Calculated properties

| crystal | space group | case | expt. | method | remark | CBM depth below vacuum [eV] |
|---|---|---|---|---|---|---|
| trigonal MgCd2Se2Te | P3m1, no. 156 | (11-20)-oriented surface, 8.7 Å film | - | GGA-PBEsol | - | 4.0 |
| CaLaAsSe | R3m | (11-20) surface, 12.8 Å film | - | optB88-vdW | - | 3.3 |
| beta-cuprous iodide | P-3m1, no. 164 | 2D sheet, 1 layer | CuI (F-43m): electron affinity = 3 eV | HSE06+D3 | - | 2.3 |
| Ge2AlTaO6 | - | Bi replacing Ge (Bi_{Ge}) in a sheet, 1 in 6 | - | HSE | doubtful | 2.6 |